First-principles data

Within GGA-PBEsol, Mg1 P2 Zn2 (space group P3̄m1) is found to have a hole mass (harmonic mean over directions) of 0.280 m_e, a shear modulus (Hill average) of 42.96 GPa, a Young's modulus (Hill average) of 109.2 GPa, an elastic constant C11 of 159.4 GPa and an elastic constant C12 of 56.61 GPa.

Within vdW-DF3-opt1, Ag1 Ga6 Zn1 (space group P4/mmm) (on the lattice of MgZnGa6) is found to have a calculated band gap of 0.00 eV.

Al1 As2 Ga2 In1 N2 (space group Pm) was studied in r²SCAN, where its volume equals 17.3 Å³ per atom.

Within PET-OMat-S (machine-learned potential), AlP (space group P42/mnm) is found to have a volume of 21.9 Å³ per atom.